Computed values

Within RPBE ΔSCF on r2SCAN+rVV10 geometries, a surface Mo atom (bonded to 10 Mo, and to Sn of the adsorbate; level with the adsorbate-free surface's top heavy atom) beside reacted SnCl4 (split into Sn (on Mo) and 4 × Cl (on Mo)) on pristine molybdenum (110) substrate (0.89 nm⁻² coverage) (remark: its lab check passed, but had no case like this; other products may be lower) is found to have an E_B(Mo 3d5/2) (E_F = 0, calibrated to one experimental line) of 227.62 eV and a Mo 3d5/2 core-level shift with respect to the substrate line of -0.28 eV.